Computed values

* bare Cu(111), reaction [C4H9S]* + CoCp(CO)2 → [C4H9S]Co(C5H5)(CO)* + CO (CoCp(CO)2 = dicarbonyl(cyclopentadienyl)cobalt) at a full inhibitor layer of butanethiol (bound by BuSH → C4H9S* + ½ H2; 6.1 per nm²), less one molecule per cell,, 1.48 nm² cell, gas at 10 Pa: transition-state theory on optB88-vdW//r2SCAN+rVV10 (remark: not checked against measurements; the top may be a constrained point on the way into the layer; with estimated vibrations) Arrhenius activation energy of the reaction from the adsorbed state (250 °C) 2.16 eV, log10 of the rate constant of the reaction from the adsorbed state in s⁻¹ (250 °C) -8.3, log10 of the reverse rate constant in s⁻¹ (250 °C) 10.8, log10 of the reaction probability per collision (250 °C) -20.3
* NH2/NH-terminated amorphous Si3N4 (4.3 NH2/nm², 4.3 NH/nm²), reaction N-H* + HfCp(NMe2)3 → N-Hf(C5H5)(NMe2)2* + HNMe2 (HfCp(NMe2)3 = (cyclopentadienyl)tris(dimethylamido)hafnium), supercell area 1.16 nm², p_gas = 10 Pa: transition-state theory on rev-vdW-DF2//r2SCAN+rVV10 (remark: this method missed its lab check on sticking probabilities; a lower, reacted state exists; its edge-sharing tetrahedra may be unusually reactive; one patch of a glass that a learned potential made; the slab has a lower form) Arrhenius activation energy of the reaction from the adsorbed state (250 °C) 0.56 eV, log10 of the rate constant of the reaction from the adsorbed state in s⁻¹ (250 °C) 5.7, log10 of the reverse rate constant in s⁻¹ (250 °C) 10.4, log10 of the reaction probability per collision (250 °C) -5.4